| Compound | Symmetry | System | Method | Remark | Result |
|---|---|---|---|---|---|
| diamond-cubic germanium | Fd$\bar{3}$m, no. 227 | Ge vacancy, at the measured lattice, charge -1, spin 1/2, about Cs symmetry, nucleus: Ge with 4 Ge at 2.45 to 2.49 Å, 2.49 Å from the atom with the most spin | DD-PBE0 on HSE06 geometries | probably depends on the cell's size; sensitive to the k-mesh | atomic spin population (Voronoi partitioning) 0.025 electrons |
| polar Pca2₁ Hf$_{0.5}$Zr$_{0.5}$O$_{2}$ containing La on 6.25% of cation sites together with compensating O-site vacancies on 1.56% of O sites | - | (001) film at +1% biaxial strain, one quasi-random Hf15Zr15La2O63 cell | r2SCAN+rVV10 | not checked against measurements | cell parameter a 5.334 Å; b 5.117 Å; c 5.078 Å |
| 5-layer stack of BN in Ab Bc Ca Ac Ca stacking | - | sites lettered from the bottom, anions in capitals | LDA | not checked against measurements; the LDA lacks long-range dispersion | interlayer binding energy E$_{b}$ per interface 10.15 meV/Å² |
| a Si dangling bond (backed by two Si and one O) near the interface of SiO2 on Si(001) (model 3) | - | 0.7 Å into the Si from interface 2, total charge 0, reaction: Si• + HF → Si-F + H | RPBE | one path at one site in one model; the released atom ends up bonded, not free; not checked against measurements | energy of the initial state with respect to the neutral dangling bond plus free HF 0.82 eV; E$_{FS}$ relative to neutral DB + HF(g) 0.02 eV; total-energy change from separated reactants to separated products 0.63 eV |
| glassy InGaZnO$_{4}$ | - | Ga atom (neighbours O at 1.82, 1.85, 1.85 and 1.88 Å; nearest metal Zn at 2.82 Å), defect-free, quenched sample 6 | r2SCAN ΔSCF | not checked against measurements; a learned potential made the glass | Ga 2p BE shift vs. mean Ga BE of the defect-free film 0.21 eV |
| SiF$_{3}$CH$_{3}$* → SiF$_{2}$CH$_{3}$* + F* on Ir(111) | - | - | harmonic transition-state theory on r2SCAN+rVV10//rev-vdW-DF2 | the same calculation in rev-vdW-DF2 missed its lab check on barriers | log10 of the forward rate constant in s⁻¹ at 200 °C 1.2; log10 of the forward rate constant in s⁻¹ at 300 °C 3.1; log10 of the forward rate constant in s⁻¹ at 400 °C 4.4; log10 of the reverse rate coefficient in s⁻¹ per surface site at 300 °C, for unit coverages of the reacting species 8.8; log10 of the probability of reaction per surface impingement from the gas at 300 °C -8.8 |
| Cl⁺ fragment ion production via e⁻ + FeCl$_{2}$ → FeCl + Cl⁺ + 2e⁻ in the gas phase | - | - | PBE0-D3(BJ)//ωB97X-D3(BJ) | not checked against measurements; a ground state's spin is unsure | thermodynamic energy threshold E$_{thr}$ at 0 K 17.62 eV |
| MoOCl⁻ + I dissociation channel of electron attachment to an isolated MoOClI molecule | - | - | CCSD(T)//ωB97X-D3(BJ) | not checked against measurements; some of this molecule's thresholds have a large triples correction; a ground state's spin is unsure | thermodynamic energy threshold E$_{thr}$ at 0 K 1.52 eV |
| I⁺ fragment ion production via e⁻ + ReI$_{3}$ → ReI$_{2}$ + I⁺ + 2e⁻ in the gas phase | - | - | B2GP-PLYP-D3(BJ)//ωB97X-D3(BJ) | not checked against measurements; includes a large, rough spin-orbit shift | thermodynamic energy threshold E$_{thr}$ at 0 K 12.64 eV |
| clean Si-Co-Si trilayer-terminated CoSi$_{2}$(111) | - | surface Si atom (bonded to 3 Co and 2 Si, and to N of the adsorbate; level with the adsorbate-free surface's top heavy atom) beside reacted SiH(NMe2)3 (split into C6H18N3Si (on Co and Si) and H (on Co)), coverage 0.91 per nm² | PBEsol ΔSCF on r2SCAN+rVV10 geometries | its lab check passed, but had no case like this; other products may be lower | binding energy E$_{b}$ of the silicon 2p3/2 level with respect to the Fermi energy after calibration to one experimental line 99.70 eV; XPS chemical shift of Si 2p3/2 from the substrate component 0.13 eV |
| clean (100)-oriented tungsten surface | - | one impact of a neutral 15 eV He atom, incident along the normal, on a line that passes 1.18 Å from W at the top and 1.37 Å from W 1.5 Å below the top, slab at 0 K, depths below the host's highest atom, negative above it | r2SCAN molecular dynamics | one trajectory, not a mean | substrate kinetic energy E$_{k}$ at 0.5 fs 0.00 eV; substrate kinetic energy E$_{k}$ at 2.9 fs 0.00 eV; substrate kinetic energy E$_{k}$ at 5.3 fs 0.00 eV; substrate kinetic energy E$_{k}$ at 7.8 fs 0.00 eV; substrate kinetic energy E$_{k}$ at 10.4 fs 0.01 eV; substrate kinetic energy E$_{k}$ at 13.4 fs 0.12 eV |
| Ti(NH)Br*-to-Ti(HBr)N* step over the N/Ti-terminated TiN(100) facet | - | - | r2SCAN+rVV10//rev-vdW-DF2 | this method puts whole depositions too far uphill | reaction energy with each species adsorbed separately 3.37 eV |
| a single Cu adatom on Co(0001) with Mg in a quarter of its top layer | - | - | r2SCAN+rVV10 | this method missed its lab check on metal adatoms; the added element's arrangement is assumed | adsorption energy relative to the free atom (negative = bound) -3.637 eV |
| oxygen-deficient antipolar Pbca HfO$_{2}$ with cation fractions of 6.25% Al and 3.12% Ti compensated by vacancies at 1.56% of the oxygen positions | - | stress-free, one quasi-random Hf29Al2TiO63 cell | r2SCAN+rVV10 | not checked against measurements | energy relative to the polar orthorhombic Pca2_1 phase -9.5 meV per formula unit |
| electron-impact fragmentation of WCl$_{5}$ gas into the cation WCl$_{4}$⁺ and the atomic anion Cl⁻ | - | - | B2GP-PLYP-D3(BJ)//ωB97X-D3(BJ) | not checked against measurements | thermodynamic energy threshold E$_{thr}$ at 0 K 7.35 eV |
| reaction cyclo[CCHCHCHCH]* → CHCHCHCHC* on Si-terminated ZrSi2(021) (axes c < a < b) | - | - | harmonic transition-state theory on rev-vdW-DF2 | this method missed its lab check on barriers | log10 of the forward rate constant in s⁻¹ at 200 °C 4.4; log10 of the forward rate constant in s⁻¹ at 300 °C 6.0; log10 of the forward rate constant in s⁻¹ at 400 °C 7.2; common logarithm of the rate constant of the back reaction in s⁻¹ at 300 °C 7.8 |